Within r2SCAN meta-GGA, CaMgAu [I4/mmm] is found to have an unscreened Drude plasma energy of 4.82 eV, a lowest principal unscreened plasma frequency of 2.85 eV, a lowest volume plasmon energy E_p of 4.21 eV, a width Δ(ħω) of the transparency band above the plasmon of 0.00 eV, a −ε_1/ε_2 at 633 nm of 1.2 and a percentage of solar radiation absorbed by an opaque slab of 24 %.
FeRhIr2 [P4/mmm] was studied in r2SCAN meta-GGA, where its density of states at the Fermi level with spin-orbit coupling equals 0.91 per eV per atom and its cohesive energy with SOC equals 5.74 eV atom⁻¹.
NiPdAgIn [F-43m] was studied in r2SCAN meta-GGA, where its imaginary part of the interband dielectric function at 0.5 eV equals 26, its imaginary part of the interband dielectric function at 0.75 eV equals 10, its imaginary part of the interband dielectric function at 1 eV equals 14, its imaginary part of the interband dielectric function at 1.25 eV equals 14, its imaginary part of the interband dielectric function at 1.5 eV equals 13 and its imaginary part of the interband dielectric function at 2 eV equals 16.
NaNp2F9 [Pnma] was studied in r²SCAN+U, where its average Na Bader charge equals 0.93 e, its average Np Bader charge equals 2.89 e and its average F Bader charge equals -0.75 e.
Sr2Rh5Si4 [Fmmm] was studied in r2SCAN meta-GGA, where its Fermi-level DOS projected onto Sr 4d orbitals (per eV per Sr atom) equals 0.36, its Fermi-level DOS projected onto Rh 4d orbitals (per eV per Rh atom) equals 0.43 and its Fermi-level DOS projected onto Si 3p orbitals (per eV per Si atom) equals 0.37.
BiCuTe2 [P2/m] was studied in r²SCAN+rVV10, where its principal component of the electric field gradient at the copper site equals -0.62 ×10²¹ V/m², its electric field gradient asymmetry η at the copper nucleus equals 0.35, its magnitude of C_Q(Cu) equals 3.30 MHz and its highest ν_NQR(Cu) equals 1.68 MHz.
AgMg3Cl8 [C2/m] was studied in r²SCAN+rVV10, where its electron effective mass m* equals 13.00 m₀.
La3Cu4Zn4 [Immm] was studied in r2SCAN meta-GGA, where its imaginary part of the interband dielectric function at 0.5 eV equals 136, its imaginary part of the interband dielectric function at 0.75 eV equals 65, its imaginary part of the interband dielectric function at 1 eV equals 43, its imaginary part of the interband dielectric function at 1.25 eV equals 35, its imaginary part of the interband dielectric function at 1.5 eV equals 24 and its imaginary part of the interband dielectric function at 2 eV equals 15.
Within r2SCAN meta-GGA, Nb2AuSn [P4/mmm] is found to have a bare plasma frequency ω_pl of 4.49 eV, a √⟨v_F²⟩ of 5.71 ×10⁵ m/s, a ρ_0λ product of 15.9 ×10⁻¹⁶ Ω m², a plasma frequency along the direction where it is lowest of 3.49 eV, a highest plasma frequency ω_p in any direction of 4.92 eV and a ρλ product along the best axis of 14.2 ×10⁻¹⁶ Ω m².
Y6PtCu5 [Cmmm] was studied in r2SCAN meta-GGA, where its optical reflectivity R at 450 nm equals 31 %, its optical reflectivity R at 550 nm equals 40 %, its optical reflectivity R at 633 nm equals 49 % and its optical reflectivity R at 650 nm equals 54 %.
C4H5NO2S2 [P212121] was studied in r²SCAN+rVV10, where its effective hole mass along the crystallographic c axis equals 1.1 m₀, its hole effective mass along the b axis equals 2.8 m₀ and its m_h* (∥ a) equals 2.9 m₀.
Ba2MgAg4Al3 [P-4m2] was studied in r2SCAN meta-GGA, where its average Ba Bader charge equals 1.23 e, its average Mg Bader charge equals 1.36 e, its average Ag Bader charge equals -1.42 e and its average Al Bader charge equals 0.62 e.
CdZn(SeCN)4 [I-4] was studied in r2SCAN meta-GGA, where its shortest C–N distance equals 1.16 Å, its shortest C–Se distance equals 1.80 Å, its shortest Zn–N distance equals 1.95 Å and its shortest Cd–Se distance equals 2.69 Å.
Cs2I4O11 [P21/c] was studied in r2SCAN meta-GGA, where its electron effective mass m_e* along the a direction equals 1.4 m₀, its electron mass parallel to the b-axis equals 2.2 m₀ and its electron effective mass perpendicular to the ab plane equals 15 m₀.
Within r2SCAN meta-GGA, K2ZrF6 [C2/c] is found to have an electron effective mass m* of 8.80 m₀.
Zn2B2O5 [P-1] was studied in HSE06 hybrid DFT, where its calculated direct gap E_g^dir equals 5.78 eV and its bandgap calculated with spin–orbit coupling (SOC) equals 5.76 eV.